{"compound": "Au2Ge2BiSb", "space_group": "Pm, #6", "method": "TPSS", "calculated band gap [eV]": 0.00}
{"compound": "MgLa2SiO6", "space_group": "I4/m, #87", "system": "+2.4% equibiaxial strain in (001), other strain components zero", "method": "hybrid DFT (HSE06)", "calculated band gap [eV]": 5.08}
{"compound": "AuPd", "space_group": "P3m1, #156", "method": "hybrid DFT (HSE06)", "calculated band gap [eV]": 0.00}
{"compound": "Cd2Zn3S2Se3", "space_group": "Imm2, #44", "system": "-2.25% strain applied along the [010] axis", "method": "DD-PBE0", "calculated band gap [eV]": 2.09}
{"compound": "Zn2Si", "space_group": "P-3m1, #164", "method": "rSCAN", "calculated band gap [eV]": 0.00}
{"compound": "BaPdCuGa", "space_group": "R3m, #160", "system": "+3% equibiaxial strain in (0001), other strain components zero", "method": "r2SCAN+SOC", "calculated band gap [eV]": 0.00}
{"compound": "HgZn2S2Se", "space_group": "Cm, #8", "method": "r2SCANh", "calculated band gap [eV]": 1.06}
{"compound": "KTlBa2Br6", "space_group": "R3, #146", "system": "fixed KTlPb2Br6 cell", "method": "r2SCAN+rVV10", "calculated band gap [eV]": 4.19}
{"compound": "SnCdZn6Se8", "space_group": "P-42m, #111", "method": "LMBJ", "calculated band gap [eV]": 1.01}
{"compound": "ZrW2S5Se", "space_group": "Cm", "system": "at 6 GPa", "method": "HSE12", "calculated band gap [eV]": 0.00}
{"compound": "Cs2PoBrCl5", "space_group": "I4mm", "system": "+2% biaxial strain in the (100) plane", "method": "hybrid DFT (HSE06)", "calculated band gap [eV]": 3.95}
{"compound": "CSiGe2", "space_group": "Pmm2, #25", "method": "GAM", "calculated band gap [eV]": 0.00}
{"compound": "ordered Nb2Te0.5Se0.5", "space_group": "Imma, #74", "method": "LDA (VWN)", "calculated band gap [eV]": 0.00}
{"compound": "SrCuSn2Si", "space_group": "I4mm, #107", "method": "hybrid DFT (HSE06)", "calculated band gap [eV]": 0.00}
{"compound": "Pb3SnS4", "space_group": "R-3m, #166", "system": "at p = 4 GPa", "method": "PBEsol0+SOC", "remark": "doubtful: the k-mesh, or the interpolation on it, may be too coarse", "calculated band gap [eV]": 0.66}
{"compound": "YAgSi", "space_group": "P6_3mc, #186", "method": "HSEsol", "calculated band gap [eV]": 0.00}
{"compound": "BaIr2Cu", "space_group": "R3m, #160", "system": "(0001) in-plane biaxial strain of -1.2%", "method": "HSE12s+SOC", "calculated band gap [eV]": 0.00}
{"compound": "TiAuIn", "space_group": "F-43m, #216", "system": "+3% equibiaxial strain in (001), other strain components zero", "method": "r2SCAN0", "calculated band gap [eV]": 1.38}
{"compound": "GaAl2As3", "space_group": "Cmc2_1, #36", "system": "fixed GaAl2P3 cell", "method": "B3LYP", "calculated band gap [eV]": 2.69}
{"compound": "BaSrCa2P2O", "space_group": "I4mm, #107", "system": "+1% strain applied along the [001] axis", "method": "DFT (r2SCAN)", "calculated band gap [eV]": 1.16}
{"compound": "PdNb2Te6", "space_group": "C2/m, #12", "method": "HISS", "calculated band gap [eV]": 0.00}
{"compound": "LaTlSSe", "space_group": "R3m, #160", "method": "DFT (r2SCAN)", "calculated band gap [eV]": 2.19}
{"compound": "CdGaPSe", "space_group": "R3m, #160", "method": "B3PW91", "calculated band gap [eV]": 1.80}
{"compound": "Mg4Zn2S4TeSe", "space_group": "Cm, #8", "method": "DFT (r2SCAN)", "calculated band gap [eV]": 3.14}
{"compound": "Ga3PSb2", "space_group": "P3m1", "system": "+4.5% shear strain between [0001] and [11-20]", "method": "DFT (LDA)", "calculated band gap [eV]": 0.00}
{"compound": "CsRbLa2O4", "space_group": "P-6m2, #187", "system": "(0001) in-plane biaxial strain of +1.5%", "method": "DFT (LDA)", "calculated band gap [eV]": 3.03}
{"compound": "Hf4AsSnN2", "space_group": "P-6m2, #187", "method": "r2SCAN+rVV10", "calculated band gap [eV]": 0.00}
{"compound": "Au2Al2Se3Te", "space_group": "C2, #5", "system": "at p = 2 GPa", "method": "hybrid DFT (HSE06)", "calculated band gap [eV]": 2.03}
{"compound": "Pb2CuAuO4", "space_group": "P4/mmm, #123", "method": "LAK", "calculated band gap [eV]": 0.00}
{"compound": "Hf2NbTe2", "space_group": "I4/mmm, #139", "method": "HSE06+D3(BJ)", "calculated band gap [eV]": 0.00}
{"compound": "HfTi2InB", "space_group": "P4/mmm, #123", "method": "DFT-PBEsol", "calculated band gap [eV]": 0.00}
{"compound": "GeSi2C3", "space_group": "Cm, #8", "system": "(001) in-plane biaxial strain of -1%", "method": "vdW-DF2", "calculated band gap [eV]": 0.86}